When Li2NiBr5 [Cm] is calculated with GGA-PBEsol, the ρ_calc is 4.007 g/cm^3, the mean nearest-neighbor separation is 2.444 Å, the a-axis lattice constant is 9.992 Å, the cell length b is 8.755 Å, the lattice constant c is 5.258 Å and the conventional unit-cell parameter β is 121.7 degrees.
When SrLa2Te2F4 [#139] is calculated with GGA-PBEsol, the elastic modulus C13 is 53.05 GPa, the elastic modulus C33 is 104.8 GPa, the elastic modulus C44 is 42.63 GPa, the VRH Poisson's ratio is 0.271, the polycrystalline longitudinal sound velocity is 4.523 km s⁻¹ and the aggregate shear-wave velocity V_S is 2.537 km s⁻¹.